Within r2SCAN+rVV10, monoclinic AuBa$_{12}$Pd$_{5}$ in C2/m is found to have a plasma frequency of 2.09 eV, a rms Fermi velocity of 3.66 ×10⁵ m/s, a resistivity times mean free path of 42.6 ×10⁻¹⁶ Ω m², a lowest plasma frequency of 1.83 eV, a highest plasma frequency of 2.52 eV and a resistivity times mean free path along best axis of 30.8 ×10⁻¹⁶ Ω m².

Within DFT-r2SCAN, orthorhombic Pd$_{5}$Pt in Cmmm is found to have an elastic constant (C11) of 241 GPa, an elastic constant (C12) of 169 GPa, an elastic constant (C13) of 176 GPa, an elastic constant (C22) of 241 GPa, an elastic constant (C23) of 172 GPa and an elastic constant (C33) of 244 GPa.

orthorhombic MgSc$_{2}$Zr$_{3}$ in Cmcm was studied in DFT-r2SCAN, where its elastic constant (C44) equals 52.4 GPa, its elastic constant (C55) equals 52.8 GPa and its elastic constant (C66) equals 50.0 GPa.

monoclinic Ba$_{5}$Nb$_{5}$O$_{14}$ in P2/m was studied in DFT-r2SCAN, where its magnetisation equals 0.013 T and its spin polarisation at Fermi level equals 2 %.